Computed values

With PET-OMat-S (machine-learned potential), we obtain for tetragonal Ta4BC in P4/mbm, No. 127 a lowest zone-centre optic mode frequency (negative when imaginary) of 74.74 cm-1. Calculations on hexagonal lanthanum oxysulfide (+3% (0001) biaxial strain) with DFT (PBEsol) yield a lowest zone-centre optic mode frequency (negative when imaginary) of 102.4 cm-1.